Calculated properties

1. CrPd5Cu2 (I4/mmm), on the lattice of CrNi5Cu2: PBEsol density of electronic states g(E) within roughly 0.2 eV on either side of the Fermi level 0.698 states/eV per atom, spin polarization near the Fermi level 27.90 %, G_VRH 176.5 GPa, polycrystalline Young's modulus (Hill) 479.8 GPa, elastic constant C11 719.2 GPa, elastic constant C12 510.2 GPa
2. Ag3 Pd5 (C2/m), C2/m order with 46% unlike pairs: vdW-DF3-opt2 density of electronic states g(E) within roughly 0.2 eV on either side of the Fermi level 0.888 states/eV per atom
3. Cr4 Mo3 Nb2 (P-3m1): r2SCAN density of electronic states g(E) within roughly 0.2 eV on either side of the Fermi level 0.492 states/eV per atom
4. ordered GaAs0.8Sb0.2 (R-3m): PBEsol (remark: doubtful) density of electronic states g(E) within roughly 0.2 eV on either side of the Fermi level 0.503 states/eV per atom